Calculated properties

formula & symmetry & case & method & remark & result \\
\hline
FeCo2Zn & Fm-3m & (100) surface & r2SCAN & - & surface energy 2.17 J/m^2 \\
Pb2CdS3 & C2/m & - & r2SCAN & - & ε∞ (r2SCAN) 11.50 \\
Rb2GeCl4 & Pnma & - & r²SCAN+rVV10 & - & G-modulus 8 GPa; modulus of elasticity 21 GPa \\
ThCd3P2Se2 & R3m & - & r²SCAN+rVV10 & - & density 6.04 g cm⁻³; signed distance to the hull of all other phases (positive above) 70 meV/atom; cohesive energy (E_coh) 3.65 eV atom⁻¹ \\
CaCo2Si2 & I4/mmm & - & r2SCAN & - & net magnetization 0.00 μ_B/atom \\
ZrTi2N & Cmmm & - & r2SCAN & - & G-modulus 96 GPa; modulus of elasticity 238 GPa \\
ordered IrGe0.5Si0.5 & Pmn2_1 & - & r2SCAN & - & volume 14.9 A^3/atom \\
Ti4Nb4Re4Hg3 (001) surface & I4/mmm & - & r2SCAN & on (001), next to Hg and Ti & EFS(H2 dissociation, adjacent fragments, r²SCAN) 0.84 eV \\
Na9Ag3BiNb3O16 & R3m & - & r2SCAN & - & E_form -1.91 eV atom⁻¹ \\
Tl2WO6 & P321 & - & r2SCAN & no self-trapped carrier was found & electron self-trapping energy 0.00 eV \\
Ge9N10 & P6_3/m & - & r2SCAN & - & G-modulus 51 GPa; modulus of elasticity 131 GPa \\
Cu2ZnSnTeSe3 & Cm & - & HSEsol & - & calculated direct band gap 0.57 eV; density 5.88 g cm⁻³; signed distance to the hull of all other phases (positive above) 18 meV/atom \\
FeNi2Cu & P4/mmm & - & r2SCAN & - & largest atom-resolved magnetic moment 3.19 Bohr magnetons; net magnetization 1.19 T; magnitude of the spin polarization at the Fermi level 54 %; energy gain of the FM state over the most stable alternative spin configuration 44 meV per magnetic atom \\
SrCa7PbCu7F32 & P2 & - & r²SCAN+U & the magnetic order is undecided & largest atom-resolved magnetic moment 0.80 Bohr magnetons; net magnetization 0.02 T; energy gain of the FM state over the most stable alternative spin configuration 0.0 meV per magnetic atom \\
Ba4InC6H4 & P-3m1 & - & r²SCAN+rVV10 & - & volume 19.3 A^3/atom \\
CsBa3HfTa2O9(BO3) & P4bm & - & r2SCAN & - & E_form -3.15 eV atom⁻¹ \\